DFT results

K2LiIrBr6 (space group P-3m1, no. 164); PBEsol; me* 0.88 m_0
SrCaCl4 (space group P4/nmm, no. 129), superlattice with a 2 + 2 repeat; LDA (remark: doubtful); me* 0.80 m_0
Rb2Li2HfSe4 (space group C222, no. 21); LDA; me* 0.51 m_0
Zr2Ir2BiSb (space group P-4m2); optB88-vdW; me* 0.12 m_0
InGa2Al2N5 (space group R3m, no. 160); r²SCAN; me* 0.21 m_0
Li2TaNbO6 (space group Amm2); AM05 (remark: doubtful); me* 2.72 m_0
Zn2Ga3InO8 (space group R-3m, no. 166); r²SCAN; me* 0.25 m_0
AlAsO4 (space group Cmmm); PBEsol; me* 0.30 m_0
KNaS (space group P63/mmc, no. 194); MN15-L; me* 0.33 m_0
NaAuCdSiS2Se2 (space group P1, no. 1); PBEsol; me* 0.29 m_0
NaLiSrSiO4 (space group I-4, no. 82); OFR2; me* 0.44 m_0
LuInTa2O8 (space group Cm, no. 8); PBEsol (remark: doubtful); me* 0.82 m_0
Be2HgZnTe4 (space group P3m1, no. 156); HISS+SOC; me* 0.47 m_0
Mg2SnPbS2Se2 (space group Cm, no. 8); optB88-vdW (remark: doubtful); me* 0.36 m_0
Co4S3OCl4 (space group P3m1); LDA; me* 1.64 m_0
Bi4S4I3Cl (space group P3m1, no. 156); HSE06+D3(BJ); me* 0.80 m_0
Ca2PbI6 (space group C2/m); revTPSS; me* 0.63 m_0
YAgS2 (space group P-421m, no. 113); r²SCAN; me* 0.48 m_0
Mg3Mn2HgS6 (space group P3m1); PBEsol (remark: not the ground state; doubtful); me* 0.28 m_0
BiSeI (space group P63mc, no. 186); rVV10; me* 0.75 m_0
CaSn2Se3 (space group P-3m1); LDA (remark: doubtful: the gap is so narrow that the bands may be inverted); me* 0.14 m_0
Sc3SbSe2Te4 (space group R3m); r2SCAN+D3(BJ); me* 0.81 m_0
LiBa4AgC2O10 (space group I-42m, no. 121); r²SCAN; me* 1.72 m_0
Ag2ZnCl4 (space group I-42m, no. 121); PBEsol; me* 0.36 m_0
YGaN2 (space group R3m, no. 160); r2SCAN+SOC; me* 0.20 m_0
Na2CdSTe (space group P3m1, no. 156); SOGGA; me* 0.13 m_0
Zr2TiS5Se (space group Cm, no. 8); r²SCAN (remark: doubtful); me* 0.73 m_0
La2Al2SeS3 (space group Cm, no. 8); r²SCAN; me* 0.48 m_0
MgZnSeTe (space group R3m, no. 160); LDA; me* 0.12 m_0
Rb3AgMg4Sb4 (space group I4mm, no. 107); r²SCAN (remark: doubtful: the gap is so narrow that the bands may be inverted); me* 0.35 m_0
ScIn2AlN4 (space group Pmm2, no. 25); MS-PBEl; me* 0.15 m_0
InAl4P5 (space group R3m, no. 160); PBEsol; me* 0.33 m_0